Calculated properties

Formula	Symmetry	System	measured	Method	Remark	Result
bcc Sr(110) surface	-	13.2 Å film	-	LDA	doubtful: it includes the strain energy of another functional's geometry	E$_{surf}$ 0.42 J/m²
TiO2-II	Pbcn	(100) surface, 6.9 Å film	bulk TiO2 (anatase, I41/amd): smallest direct gap 3.5 eV	LDA	-	calculated E$_{g}$^dir 2.555 eV